formula & space group & system & method & remark & result \\
\hline
α-quartz GeO2 & P3121 & Si on Ge's site next to Y on Ge's site, charge -1, C1 symmetry & r2SCAN & the structure may be metastable in r2SCAN & mean distance from Si to 3 O neighbours (for the defect's Si) 1.623 Å; net spin moment 0 μB \\
baddeleyite-type HfO₂ & - & scandium substituting for hafnium neighboring silicon substituting for hafnium, charge state -2, C1 symmetry & PBEsol at r2SCAN's lattice & - & mean distance from Si to 3 O neighbours (for the defect's Si) 1.690 Å \\